Simulation summary

Task: estimate the the study of a defect in DD-RSH-CAM (in r2SCAN's lattice) result for an O$_{\mathrm{i}}$ center in CuAu-ordered Ga$_2$AsP.
Answer: defect's acceptor level by DD-RSH-CAM, above the valence-band top 1.68 eV and defect's deepest level by DD-RSH-CAM, from the nearer band edge 0.23 eV

Task: estimate the r2SCAN result for Ga$_2$Ba$_6$O [No. 14] (remark: the magnetic order is undecided).
Answer: net magnetic moment 0.12 μB/atom

Task: estimate the r2SCAN result for Sn$_3$Pd$_5$Ba$_2$ [No. 72].
Answer: net magnetic moment 0.00 μB/atom

Q: What does r2SCAN+rVV10 give for WSn$_7$Pb$_8$Te$_{16}$ [No. 8]?
A: The shear modulus is 20 GPa and the Young's modulus is 52 GPa.